First-principles data

Crystal	Symmetry	System	Functional	Remark	Result	observed
MoTaS4	P-6m2	-	PBE+D3(BJ)	-	bulk modulus 60 GPa	-
Fe3Re	P6_3/mmc	(0001) face, slab thickness = 4.0 Å	PBEsol	-	average DOS within approximately ±0.2 eV of the Fermi level 1.302 states/eV per atom; spin polarisation near the Fermi level 2.33 %; largest local magnetic moment (spin contribution) 0.934 Bohr magnetons	-
InCuO2	P3m1	(11-20) face, slab thickness = 3.5 Å	PBEsol	-	surface energy γ 0.7 J/m2	-
willemite-II Si3N4	-	C-on-N substitution, 1 out of 16	r2SCAN	-	cell spin magnetic moment 1 Bohr magnetons; largest local magnetic moment (spin contribution) 0.384 Bohr magnetons	-
K2TeO3	P-3	-	MACE-MPA-0 (machine-learned potential)	-	ΔEf -1.7 eV per atom	-
In2Ga2Se3Te	-	sheet	PBE	doubtful	EA 3.9 eV	-
zinc-blende InAs	F-43m	(1 1 0) face, slab thickness = 8.6 Å	PBE	-	surface energy γ 0.5 J/m2	surface energy 0.43 J/m² (single crystal, (110) face, indentation)
Ta2WMoP4	Cm	neutral Mo-on-Ta antisite (site 1 of 2), 24-atom cell	LAK	-	average DOS within approximately ±0.4 eV of the Fermi level 0.420 states/eV per atom	-
WHfCN	P3m1	(11-20) face, slab thickness = 4.5 Å	PBEsol	-	mean NN distance 2.073 Å; separation of the film's two opposite outermost atomic planes 3.028 Å; minimum interatomic distance 2.007 Å	-
In3ZrN4	Pm-3m	-	PBE	-	bulk modulus 163 GPa	-
TaAgS3	Pnma	(0 0 1) face, slab thickness = 6.1 Å	PBEsol	-	EA 5.2 eV	-
L10-ordered FePt	-	neutral Fe vacancy, 32-atom supercell	PBEsol	not the ground state	mean outward NN displacement Δr around the defect -0.022 Å; maximum host-atom displacement Δr_max 0.039 Å	-
ordered Mg0.625Zn0.375Se0.75Te0.25	P1	-	LDA	-	mean interatomic distance between magnesium and its 4 nearest neighbouring atoms 2.589 Å	-
RbLi2Au3	P-3m1	-	PBE	-	ΔEf -0.4 eV per atom	-
Bi2Pt	I4/mmm	-	MACE-MPA-0 (machine-learned potential)	-	VRH shear modulus G 8.64 GPa; VRH Young's modulus 24.26 GPa; elastic stiffness constant C11 79.57 GPa; elastic stiffness constant C12 56.34 GPa; elastic stiffness constant C13 26.22 GPa; elastic stiffness constant C33 42.96 GPa	-
ordered Hf0.5Zr0.5Mo2	F-43m	neutral Mo on the Hf site, 24-atom cell, μi = μi(pure element)	MACE-MPA-0 (machine-learned potential)	-	ΔEf 1.7 eV	-